Simulation summary

[HSE06] near-interface C dangling bond (three C–Si back bonds) in model 3 of polar-face 4H-SiC/SiO2 after F addition, 0.9 Å into the 4H-SiC from its (000-1) carbon-face interface with SiO2 (interface 2) (remark: one site in one model; the site was built around H, so may be tight; a lower structure may be missing; not checked against measurements): binding energy (positive if bound) relative to interstitial F 7.1 Å into the 4H-SiC (Fermi level at the VBM of 4H-SiC) = 3.93 eV, binding energy (positive if bound) relative to interstitial F 7.1 Å into the 4H-SiC (Fermi level at mid-gap of 4H-SiC) = 4.34 eV